Computed values

Si: the Si(001) surface with 2 Br and 2 Si added, structure 16c039 by PBEsol -> E_rel (start = 0) -2.03 eV